{"formula": "amorphous 3:2:1 indium-gallium-zinc oxide", "case": "O atom (bonded to 2 In and 1 Ga; 2.62 Å from the defect) at interstitial H (charge -1; as a hydroxyl; nearest metals Ga at 2.3 Å, In at 2.5 Å, Ga at 2.5 Å, In at 2.6 Å and In at 2.9 Å)", "xc": "r2SCAN", "remark": "such values missed their lab check; a learned potential made the glass; metals trap two of the electrons, and in HSE06 such forms are almost never as stable as charge +1; includes a lasting rearrangement of the glass", "oxygen-17 quadrupolar coupling C_Q [MHz]": 4.95, "asymmetry parameter of the nuclear quadrupole interaction": 0.54}
{"formula": "oxygen interstitial close to the amorphous HfO2/amorphous InGaZnO4 interface", "case": "0.7 Å into the amorphous InGaZnO4 from interface 1, bonded to 1 In + 1 O at charge +1, bonded to 1 Ga + 1 In + 1 Zn at charge -2, Fermi level at the VBM of amorphous InGaZnO4, against O2 molecules", "xc": "r2SCAN", "remark": "one site in one model; the defect moves or rebonds away from this site; its depth differs with its charge; not checked against measurements", "defect formation energy in charge state -1 [eV]": 2.42}
{"formula": "HCHO on acac-precovered Rh(111) (1.9 acac/nm²)", "case": "1.57 nm² cell, acac: acetylacetonate", "xc": "rev-vdW-DF2", "Bader charge on the adsorbate (net) [e]": -0.44, "adsorbate-induced work function change [eV]": -0.03, "highest-frequency harmonic mode of the adsorbate [cm-1]": 2986}
{"formula": "solid La(iPr-guan)3", "case": "molecular crystal, space group C2/c, 4 formula units per primitive cell, hypothetical packing copied from the Nd analogue", "xc": "PBE0-D4//rev-vdW-DF2", "remark": "the same calculation in rev-vdW-DF2 missed its lab check on differences between like compounds", "ΔE_sub (static, no vibrations) [kJ mol⁻¹]": 124.4, "subl. enthalpy (298 K, ΔE_static − 2RT approximation) [kJ mol⁻¹]": 119.5, "static sublimation energy (D4 dispersion term only) [kJ mol⁻¹]": 158.8}
{"formula": "baddeleyite-type HfO2", "case": "Al_Hf-W_Hf, charge -2, spin 3/2, about C1 symmetry, nucleus: O with 3 Hf at 2.14 to 2.27 Å and 1 W at 2.20 Å, 2.2 Å from the atom with the most spin", "xc": "r²SCAN on HSE06 geometries", "remark": "in a test radical the isotropic part was over 25% off the all-electron value", "isotropic hyperfine interaction with the oxygen-17 nucleus [MHz]": -5.41, "A_dip(¹⁷O) (A∥ = A_iso + 2A_dip) [MHz]": 1.56}
{"formula": "ordered Hf0.5Zr0.5O2", "sg": "P21", "case": "point defect K_i, an ordered alloy", "xc": "r2SCAN", "distance between K and its nearest neighbor O in the 0 charge state [Å]": 2.28}
{"formula": "interstitial H near the interface of orthorhombic HfO2(100) on amorphous SiO2", "case": "6.1 Å into the orthorhombic HfO2 from interface 2, bonded to 1 O at charge +1, bonded to 2 Hf at charge -1", "xc": "HSE06", "remark": "one site in one model; its depth differs with its charge; this method missed its lab check", "defect charge transition energy (+1/-1) above the valence band edge of orthorhombic HfO2 [eV]": 3.99, "adiabatic (+1/-1) trap level below the orthorhombic HfO2 conduction band [eV]": 2.04, "(+1/-1) charge transition level above the a-SiO2 VBM [eV]": 4.39, "separation between the amorphous SiO2 conduction-band edge and the +1/-1 trap level, E_C − E_t [eV]": 3.08}
{"formula": "amorphous In-Ga-Zn oxide (In:Ga:Zn = 5:1:6)", "case": "O atom (bonded to 1 In and 3 Zn; 3.01 Å from the defect) at interstitial H (charge -1; as H on metal; nearest metals Zn at 1.7 Å, In at 1.9 Å, Zn at 2.2 Å, Zn at 3.3 Å and Zn at 3.3 Å)", "xc": "HSE06 on r²SCAN geometries", "remark": "such values missed their lab check; a learned potential made the glass; usually not the lowest form at this charge", "oxygen-17 quadrupolar coupling C_Q [MHz]": -1.06}
{"formula": "amorphous indium-zinc oxide (5:1 In:Zn)", "case": "O atom (neighbours Zn at 1.98 Å (which has 4 O), In at 2.14 Å (5 O), In at 2.15 Å (6 O), In at 2.39 Å (5 O)), defect-free, quenched sample 3, 1 eV broadening, energy scale calibrated to ZnO's measured peak", "xc": "LAK with a full core hole on r²SCAN geometries", "remark": "not checked against measurements; a learned potential made the glass", "maximum cross-section σ_max of the 1st of 4 O K-edge absorption peaks [Mb]": 0.78, "oxygen K-edge photoabsorption cross section at peak 2 of 4 [Mb]": 0.81, "maximum cross-section of the 3rd of 4 peaks in the O K-edge absorption spectrum [Mb]": 0.70, "σ_abs at the 4th of 4 O K-edge maxima [Mb]": 0.45}
{"formula": "a single Si adatom on monolayer h-BN", "xc": "r²SCAN+rVV10", "nearest-neighbor B distance at the saddle point of the minimum-barrier hop [Å]": 2.97, "vertical distance above the clean surface's outermost atom at the saddle of the minimum-barrier hop [Å]": 2.84, "q_Bader at the saddle point of the easiest hop [e]": -0.01, "magnitude of the adatom's Hirshfeld magnetic moment (spin only) at the easiest hop's transition state [μB]": 1.80}
{"formula": "amorphous In-Zn oxide (In:Zn = 1:3)", "case": "O atom (bonded to 4 Zn; 3.16 Å from the defect) at an O vacancy with one H 4.1 Å away (charge -1; as H on metal; the missing O was bonded to 1 In and 3 Zn; the metals nearest to the vacant site are In at 1.4 Å, Zn at 1.8 Å, Zn at 2.1 Å, Zn at 2.7 Å and Zn at 3.3 Å)", "xc": "r2SCAN", "remark": "such values missed their lab check; a learned potential made the glass; it may ionize in a larger cell; metals trap two of the electrons, and in HSE06 such forms are almost never as stable as charge +1", "oxygen-17 quadrupolar coupling C_Q [MHz]": 1.81, "asymmetry parameter of the nuclear quadrupole interaction": 0.69}
{"formula": "Sb substituted for one N atom 0.8 Å below the N-terminated ε-TaN(10-11) surface", "case": "Sb relaxes off the site", "xc": "rev-vdW-DF2", "remark": "this method missed its lab check on pure metals", "N→Sb substitution energy, Sb from gaseous SbH3 minus 3/2 H2, N to gaseous NH3 minus 3/2 H2 [eV]": -0.47, "segregation energy relative to the equivalent site 4.8 Å below the surface (negative if this site is favored) [eV]": -8.94}
{"formula": "amorphous InGaZnO4 (cooled at 270 K/ps)", "case": "O atom (bonded to 2 In and 2 Zn; 3.71 Å from the defect) at an O vacancy with one H 3.0 Å away (charge -1; as H on metal; the missing O was bonded to 1 In, 1 Ga and 1 Zn; the metals nearest to the vacant site are Zn at 1.6 Å, In at 2.0 Å, Ga at 2.5 Å, Zn at 3.1 Å and Zn at 3.5 Å)", "xc": "r2SCAN", "remark": "not checked against measurements; a learned potential made the glass; it may ionize in a larger cell; metals trap two of the electrons, and in HSE06 such forms are almost never as stable as charge +1; includes a lasting rearrangement of the glass; without the cell's charged background, about 0.2 eV higher per unit of positive charge; with the core hole its sign may differ", "ΔE_B(O 1s, initial state) with respect to the pristine-film O average [eV]": 0.51, "O 1s binding energy shift in the initial-state approximation, relative to the same atom without the defect [eV]": 0.00}
{"formula": "bare RuO2(110)", "case": "etch step *OH + *OH → *O + H2O(g) (H2O forming from OH and a neighbouring OH; once the site has reacted with 2 HCl), 1.18 nm² cell", "xc": "r²SCAN+rVV10", "remark": "not checked against measurements; other bonds change too; r2SCAN+rVV10's magnetism here may be an artefact; the initial surface may have a lower form", "reaction energy (to separated products), optimal site found [eV]": 2.00}
{"formula": "As-dimer-terminated GaAs(100)-(2×2) with one H per dimer", "case": "etch step *Ga + *AsH + HF(g) + HF(g) → *Ga-F + *AsH-H + HF(g) (HF splitting its H-F bond over Ga and AsH, with a second HF as the proton's relay), 1.28 nm² cell", "xc": "r²SCAN+rVV10", "remark": "not checked against measurements", "ΔE_co-ads of the two molecules prior to reaction (negative means binding) [eV]": -0.88, "overall reaction energy, separated reactants to separated products [eV]": -0.25, "energy of the adsorbed product state with respect to the separated reactants [eV]": -0.74, "product desorption energy [eV]": 0.50}
{"formula": "OsAl", "sg": "Pm-3m", "case": "free-standing (100) slab, 1.95 nm thick,, 13 atomic layers, both faces Al-terminated", "xc": "PBEsol on rescaled r²SCAN geometries", "remark": "this method missed its lab check on elements' work functions", "WF [eV]": 3.13}
{"formula": "PtAl2", "sg": "Fm-3m", "case": "Cu on Al's site", "xc": "optB86b-vdW on r²SCAN geometries", "remark": "not checked against measurements", "heat of solution of copper (references: bulk Cu and bulk Al) [eV]": 1.36}
{"formula": "reaction MoO2(acac)2* → MoO2(acac)* + acac* on Mo(110) precovered with 4.6 O per nm²", "case": "1.75 nm² cell, acac: acetylacetonate", "xc": "harmonic transition-state theory on RPBE//rev-vdW-DF2", "remark": "DFT didn't follow the whole path; may be too fast, as any rise to the separated fragments isn't counted; further bonds break past the saddle", "log10(k_1/s⁻¹), forward step, T = 200 °C": 4.8, "log10(k_1/s⁻¹), forward step, T = 300 °C": 6.3, "log10(k_1/s⁻¹), forward step, T = 400 °C": 7.3, "log10 of the reactive sticking coefficient at 300 °C, neglecting site blocking by the layer": 0.0}
{"formula": "Ga_Al substitutional defect near the Al2O3/In0.5Ga0.5As(001) interface (cation-terminated In0.5Ga0.5As face)", "case": "1.6 Å into the amorphous Al2O3 from interface 2, the lower cation-terminated (001) face of In0.5Ga0.5As against Al2O3, at a site bonded to 4 O", "xc": "TASK", "remark": "one site in one model; shallow levels aren't counted; includes a wider rearrangement of the stack", "charge state stable throughout the band gap of In0.5Ga0.5As [e]": 0.00}
{"formula": "wurtzite AlN", "case": "Ga_Al-Li_Al, charge 0, spin 1, about Cs symmetry, nucleus: Al with 4 N at 1.87 to 1.91 Å, 4.62 Å from the atom with the most spin, mean of 2 alike", "xc": "DD-PBE0 on HSE06 geometries", "remark": "the isotropic part lacks core polarization", "²⁷Al isotropic hyperfine coupling constant [MHz]": -13.2, "²⁷Al anisotropic hyperfine constant b (A∥ = a + 2b) [MHz]": 0.56}
{"formula": "a-Al2O3 on a-In3GaZn2O8", "case": "Al atom (bonded to 4 O at 1.74 to 1.84 Å; 2.1 Å from the defect's centre; 5.0 Å into the amorphous Al2O3 from the interface) at an O vacancy (charge 0; 5.2 Å into the amorphous Al2O3 from the interface) in a stack", "xc": "PBEsol ΔSCF on HSE06 geometries", "remark": "atoms' shifts narrowly missed their lab check; one small model of the interface; the frozen core made Al's shifts 12% off in test molecules", "Al 2p binding energy shift relative to the average inside the defect-free amorphous Al2O3 [eV]": -0.33, "initial-state component of the Al 2p binding-energy shift, referenced to the average peak position inside the pristine a-Al2O3 [eV]": -0.09, "core-hole relaxation contribution to the Al 2p chemical shift vs. the defect-free a-Al2O3 interior average [eV]": -0.24}
{"formula": "monoclinic ZrO2", "case": "C_O-Sc_Zr, charge +1, spin 1, on the O site with 3 Zr at a mean 2.09 Å, about C1 symmetry, nucleus: Zr with 6 O at 2.04 to 2.33 Å and 1 C at 2.46 Å, 2.46 Å from the atom with the most spin", "xc": "r²SCAN on HSE06 geometries", "local spin population from Voronoi analysis [electrons]": 0.089}
{"formula": "HfO2 in the antipolar Pbca structure, dual-substituted on the cation sublattice with 9.38% Y and 9.38% V", "case": "stress-free, one quasi-random Hf26Y3V3O64 cell", "xc": "r²SCAN+rVV10", "crystal volume per cation-sublattice site [Å^3]": 32.80}
{"formula": "amorphous indium-zinc oxide (2:1 In:Zn)", "case": "O atom (bonded to 3 In and 1 Zn; 3.57 Å from the defect) at an O vacancy (charge 0; the missing O was bonded to 1 In and 3 Zn; nearest metals Zn at 1.9 Å, In at 2.2 Å, Zn at 2.3 Å, Zn at 2.3 Å and In at 3.3 Å)", "xc": "HSE06 on r²SCAN geometries", "remark": "such values missed their lab check; a learned potential made the glass; includes a lasting rearrangement of the glass; the sign means little, as η is near 1", "oxygen-17 quadrupolar coupling C_Q [MHz]": -1.43}
{"formula": "α-quartz SiO2", "sg": "P3221", "case": "Ge_Si-Sn_Si, net spin 1 μB at charge -1 and 0 μB at charge -2", "xc": "HISS + one-dimensional multiphonon theory with HSE06 coupling", "remark": "the same atoms are lower as another defect; the repulsion is overstated; such values missed their lab check badly, and real capture can be far faster", "σ_n(T = 300 K) for direct multiphonon capture of an electron at a defect of charge -1 [cm²]": 4.1e-18}
{"formula": "a single W adatom at an A step (with a square microfacet) of Os(0001)", "xc": "RPBE", "energy at the lower step edge relative to the terrace [eV]": -1.421}
{"formula": "BAs", "sg": "F-43m", "case": "substitutional C solute on the As site at a coherent (111) twin boundary, a rotation twin, charge -1", "xc": "r²SCAN (VASP)", "remark": "not checked against measurements; uncertain by about 0.005 eV from the potential step across the fault", "dopant segregation energy at the site closest to the fault plane, taken from the side of the polar fault with the lower dopant energy, negative values meaning segregation is favored [eV]": 0.112, "dopant segregation energy at the most favorable site near the fault, taken from the side of the polar fault with the lower dopant energy, negative values meaning segregation is favored [eV]": 0.015}
{"formula": "clean Ti(0001) surface", "case": "surface Ti atom (bonded to 9 Ti, and to 2 O of the adsorbate; 0.2 Å above the adsorbate-free surface's top heavy atom; one of 2 alike) beside reacted RuO4 (split into ORu (on Ti) and 3 × O (on Ti)), coverage 0.84 per nm²", "xc": "RPBE ΔSCF on r²SCAN+rVV10 geometries", "remark": "its lab check passed, but had no case like this; other products may be lower", "E_B(Ti 2p3/2) (E_F = 0, calibrated to one experimental line) [eV]": 454.23, "Ti 2p3/2 chemical shift referenced to the substrate's own Ti 2p3/2 line [eV]": 0.49}
{"formula": "amorphous gallium-zinc oxide (1:1 Ga:Zn)", "case": "H atom (neighbours Ga at 1.69 Å (which has 3 O), Zn at 1.83 Å (4 O); nearest O at 2.60 and 2.81 Å) at an O vacancy holding one H (charge 0; as H on metal; the missing O was bonded to 1 Ga and 2 Zn; nearest metals Ga at 1.7 Å, Zn at 2.0 Å, Zn at 2.1 Å, Ga at 2.9 Å and Zn at 3.3 Å)", "xc": "HSE06 on r²SCAN geometries", "remark": "not checked against measurements; a learned potential made the glass; it may ionize in a larger cell; this form is never the stable one in HSE06", "¹H Fermi contact hyperfine coupling [MHz]": 102, "smallest-magnitude eigenvalue of the ¹H hyperfine matrix [MHz]": 99.0, "A_mid(¹H) (hyperfine principal value of intermediate magnitude) [MHz]": 100, "largest-magnitude eigenvalue of the ¹H hyperfine matrix [MHz]": 108}
{"formula": "amorphous In2O3", "case": "O atom (bonded to 3 In; 2.05 Å from the defect) at interstitial H (charge +1; as a hydroxyl; nearest metals In at 2.6 Å, In at 2.7 Å, In at 3.1 Å, In at 3.3 Å and In at 3.4 Å)", "xc": "HSE06 on r²SCAN geometries", "remark": "such values missed their lab check; a learned potential made the glass; includes a lasting rearrangement of the glass", "oxygen-17 quadrupolar coupling C_Q [MHz]": 4.30}
{"formula": "insertion reaction Al(CH3)3 + SiHCl → Al(SiHClCH3)(CH3)2 in the gas phase", "xc": "PW6B95-D3(BJ)//ωB97X-D3(BJ)", "remark": "an atom bridges the metal and another atom in the product", "molar reaction enthalpy Δ_rH at T = 298 K [kJ mol⁻¹]": -195.5}
{"formula": "Si(100)-(2×1) saturated with coadsorbed NH2 and H (one of each per dimer, NH2 in a same-side arrangement along the row)", "case": "etch step (*Si)2(*SiH)Si(NH2) + HF(g) + H2O(g) → (*Si)2SiF(NH2) + *SiH2 + H2O(g) (HF breaking the Si-Si dimer bond, with H2O as the proton's relay), 1.18 nm² cell", "xc": "rev-vdW-DF2//r²SCAN+rVV10", "remark": "not checked against measurements", "pre-reaction coadsorption energy of the two molecules (negative values indicate binding) [eV]": -1.37}